Calculated properties

1. LiIn3P2S2 (P-4m2), start: r²SCAN: derived from G₀W₀@r²SCAN computed absolute deviation of the G₀W₀ quasiparticle gap from 2.3 eV 0.20 eV
2. NaLi₂As (#194), start: r²SCAN: derived from G₀W₀@r²SCAN computed absolute deviation of the G₀W₀ quasiparticle gap from 2.3 eV 0.30 eV
3. K2MgCdP2 (Ibam), start: r²SCAN: derived from G₀W₀@r²SCAN computed absolute deviation of the G₀W₀ quasiparticle gap from 2.3 eV 0.11 eV
4. wurtzite zinc telluride (#186), start: r²SCAN: derived from G₀W₀@r²SCAN computed absolute deviation of the G₀W₀ quasiparticle gap from 2.3 eV 0.33 eV
5. CsRb₂OBr (#123): derived from G₀W₀@r²SCAN computed absolute deviation of the G₀W₀ quasiparticle gap from 2.3 eV 0.20 eV
6. gallium monosulfide (#166): derived from G₀W₀@r²SCAN computed absolute deviation of the G₀W₀ quasiparticle gap from 2.3 eV 0.48 eV
7. InGa3SeS3 (P3m1), start: r²SCAN: derived from G₀W₀@r²SCAN computed absolute deviation of the G₀W₀ quasiparticle gap from 2.3 eV 0.12 eV
8. 3R-indium(II) selenide: derived from G₀W₀@r²SCAN computed absolute deviation of the G₀W₀ quasiparticle gap from 2.3 eV 0.85 eV